First-principles data

o-HfO2 (space group Pca2_1, no. 29), complex formed by strontium replacing hafnium and aluminum replacing hafnium; DFT-r2SCAN (remark: the host may rearrange around Al_Hf–Sr_Hf(-1)); complex binding energy (isolated defects minus complex) for Al_Hf¹⁻ + Sr_Hf⁰ -> (Al_Hf–Sr_Hf)¹⁻: 1.44 eV